- ordered Hf0.5Zr0.5Ge2 [No. 38], 1 + 1 superlattice: r2SCAN meta-GGA average DOS within approximately ±0.4 eV of the Fermi level 0.279 states/eV per atom
- Th2SnPbS6 [No. 6], 1 + 1 superlattice: DD-r²SCANH calculated band-gap energy 1.8 eV
- SrCaAg2AsP [P3m1], 1 + 1 superlattice: r2SCAN meta-GGA mean atomic volume 23 Å³ per atom
- TiTaRe2Mo2 [Pm], 2 + 2 superlattice: PET-OMAD-S (machine-learned potential) formation enthalpy -0.1 eV atom⁻¹
- Pb2HfZrO6 [No. 38], 1 + 1 superlattice: r2SCAN meta-GGA mean bond length at the Zr site for 6-fold coordination 2.101 Å
- Sc4CuAuZnAl [No. 156], 3 + 3 superlattice: MACE-MPA-0 (machine-learned potential) bulk elastic modulus 75 GPa
- PdAuIn3 [No. 10], 1 + 1 superlattice: DFT (PBEsol) average DOS within approximately ±0.4 eV of the Fermi level 0.297 states/eV per atom
- BaMg3Ag2 [No. 191]: r2SCAN meta-GGA average DOS within approximately ±0.4 eV of the Fermi level 0.556 states/eV per atom